Computed values

| compound | space group | case | functional | density of states within about 0.2 eV of the Fermi level [states/eV per atom] |
|---|---|---|---|---|
| AgAl | P4/mmm | (100) surface, 12.8 Å film | HISS | 0.296 |